Na2CdSiO4 in Pc by DFT-HSE06 → computed band gap E_g 4.2 eV
Tl₂BeTe₂ in P-4m2 by DFT-HSE06 → computed band gap E_g 0.0 eV
ZnIn₂S₄ in P2₁/m by DFT-HSE06 → computed band gap E_g 2.5 eV [experiment: ZnIn2S4 (phase not stated): band gap = 2.4 eV]
CsYZnTe₃ in Cmcm by r2SCAN+rVV10 → computed band gap E_g 1.7 eV
CuMg2GaSe4 in I-42m by DFT-HSE06 → computed band gap E_g 2.3 eV
RbGeBr₃ in R3c by DFT-HSE06 → computed band gap E_g 1.7 eV [experiment: RbGeBr3 (perovskite): band gap = 2.74 eV]
ZrRuSb in F-43m by r2SCAN+rVV10 → computed band gap E_g 0.0 eV
Li₂CuI₃ in Imm2 by DFT-HSE06 → computed band gap E_g 4.0 eV
K₂Ag₂ZrTe₄ in C222 by r2SCAN+rVV10 → computed band gap E_g 1.5 eV
Y3O4Br in Cmcm by DD-r2SCANH with spin-orbit coupling → computed band gap E_g 7.0 eV
In4TiGe3O14 in R-3m by DFT-HSE06 → computed band gap E_g 3.0 eV
TlSbF₆ in R-3 by DFT-HSE06 → computed band gap E_g 5.3 eV
MgGaCl₃ in R-3 by DD-RSH-CAM with spin-orbit coupling → computed band gap E_g 5.5 eV
SnO₂ in Pnma by DFT-HSE06 → computed band gap E_g 3.3 eV [experiment: SnO2 (P42/mnm): band gap = 3.5 eV (approximate)]
Ca2AcCu2Si2 in C2/m by DFT-r2SCAN → computed band gap E_g 0.0 eV
SrRu₂Ge₂ in I4/mmm by DFT-PBE → computed band gap E_g 0.0 eV
Ir₃Zn in R-3m by DFT-r2SCAN → computed band gap E_g 0.0 eV
Cs2PdBr4 in I4/mmm by DFT-HSE06 → computed band gap E_g 2.9 eV
ZrSn₂O₆ in Pbcn by DFT-HSE06 → computed band gap E_g 4.3 eV
Ba₄O₃Cl₂ in P-3m1 by DFT-HSE06 → computed band gap E_g 2.7 eV
NaAg₂TaTe₄ in I-42m by DFT-HSE06 → computed band gap E_g 1.7 eV
Li2BaGeS4 in I-42m by DFT-HSE06 → computed band gap E_g 3.2 eV [experiment: band gap = 3.66 eV (tetragonal)]
LiMgPO₄ in Cmcm by HSE06 with spin-orbit coupling → computed band gap E_g 7.3 eV
YNiP in I4₁md by DFT-r2SCAN → computed band gap E_g 0.0 eV
1T-Sc₂CCl₂ by DFT-HSE06 → computed band gap E_g 1.6 eV
In₂Ti₅N₄ in R-3m by DFT-r2SCAN → computed band gap E_g 0.0 eV
wurtzite BP by r2SCAN+rVV10 → computed band gap E_g 1.1 eV [experiment: BP (F-43m): band gap = 2.0 eV (298 K)]
Ca2Th5Si12 in P6/mmm by r2SCAN+rVV10 → computed band gap E_g 0.0 eV
Pd₄PtSnP in Pmm2 by DFT-r2SCAN → computed band gap E_g 0.0 eV
Ca₄Y₂Se₇ in P-1 by DFT-r2SCAN → computed band gap E_g 2.1 eV
ZnBe₂O₃ in Imm2 by DFT-HSE06 → computed band gap E_g 5.2 eV
TiIr in Cmcm by DFT-PBE → computed band gap E_g 0.0 eV [experiment: TiIr (phase not stated): band gap = 0 eV (a metal, no gap)]